Simulation summary

Crystal & Space group & Case & Theory & Remark & Conduction-band effective mass [m_0] \\
\hline
CdSc$_4$Sb$_4$Se & R3m & on the lattice of CdAl4Sb4Se & mBEEF & - & 2.35 \\
AgCdSbS$_4$ & I$\bar{4}$ & - & r2SCAN+D3(BJ) & - & 0.29 \\
C$_7$H$_4$Br$_2$S & P2$_1$/m & - & HSE06+D3(BJ) & - & 1.78 \\
delafossite copper aluminum dioxide & R$\bar{3}$m & +1% uniaxial strain along [0001] & GGA-PBEsol & - & 0.65 \\
Cs$_2$BaPb$_2$Te$_4$ & C2/m & +2.4% shear strain between [001] and [010] & GGA-PBEsol & - & 0.25 \\
Mg$_2$AgAlTe$_4$ & I$\bar{4}$2m & -1.5% biaxial strain in the (100) plane & GGA-PBEsol & - & 0.14 \\
scandium sesquitelluride & Fmm2 & - & r2SCAN+D3(BJ) & - & 0.61 \\
NiAg$_2$Mn$_2$O$_6$ & R3 & - & AM05 & - & 1.28 \\
C$_{20}$H$_{20}$S$_2$ & P$\bar{1}$ & at 1 GPa & HSE06+D3 & - & 2.58 \\
NaLiZrF$_6$ & P312 & on the lattice of NaLiTiF6 & GGA-PBEsol & doubtful & 5.22 \\
Li$_2$SrGeSe$_4$ & I$\bar{4}$2m & at 1 GPa & AM05 & - & 0.37 \\
C2H8N4O3 & P21/c & at 1.5 GPa & r2SCAN+D4 & doubtful & 2.24 \\